N1 O1 Sc2 (C2/c) was studied in r2SCAN meta-GGA, where its maximum ρλ over the transport axes equals 14.4 ×10⁻¹⁶ Ω m². Ga3 Ir2 La3 (C2/m) was studied in r2SCAN meta-GGA, where its reflectance at 450 nm equals 49 %, its reflectance at 550 nm equals 52 %, its reflectance at 633 nm equals 55 % and its reflectance at 650 nm equals 55 %. AgNiGaF6 (P-31c) was studied in r2SCAN+U shifted to the HSE06 gap, where its refractive index for 589 nm light polarised normal to the c axis equals 1.52 and its refractive index at 589 nm for light polarized along c equals 1.51. Cd2 Cu1 F9 Rb3 (C2/m) was studied in r2SCAN meta-GGA, where its net magnetic moment μ equals 0.00 μB/atom. Within r2SCAN+rVV10, Cl3 Ga1 In2 (P-1) is found to have an energy separation between the two highest valence bands of 0.75 eV. KErIn2I6 (R3) was studied in r2SCAN+rVV10 (remark: 4f levels left out), where its E_above_hull equals 53 meV per atom, its crystal density equals 4.52 g/cc and its formation energy with SOC equals -1.117 eV/atom. Zr13Bi3 (Amm2) was studied in r2SCAN meta-GGA, where its Zr 4d partial density of states at the Fermi level per eV per Zr atom equals 1.03, its Bi 6s partial density of states at the Fermi level per eV per Bi atom equals 0.025 and its Bi 6p partial density of states at the Fermi level per eV per Bi atom equals 0.18. Ni2Pt8Cu (C2/m) was studied in r2SCAN meta-GGA, where its maximum ρλ over the transport axes equals 18.7 ×10⁻¹⁶ Ω m² and its transport spin polarization equals 8 %.